First-principles data

With r2SCAN+U+rVV10 shifted to the HSE06 gap, we obtain for vanadium tetrafluoride (VF4) [Pnnm] a long-wavelength limit of the optical refractive index n∞ of 1.62, an optical dielectric constant of 2.61, a real part of the complex refractive index at 589 nm of 1.64, an optical anisotropy Δn in the long-wavelength limit of 0.172, a Δn at 589 nm of 0.184 and an Abbe number Vd of 35.